DFT results

compound  symmetry  case  functional  remark  migration barrier for diffusion within the (100) plane (without zero-point energy) [eV]  migration barrier for diffusion within the (100) plane (with zero-point energy from r2SCAN) [eV]
molybdenum mononitride  Pnma, no. 62  diffusion of interstitial F  r2SCAN+rVV10 on rescaled r2SCAN geometries  not checked against measurements; the small cell strains the saddle, raising its energy  2.11  2.09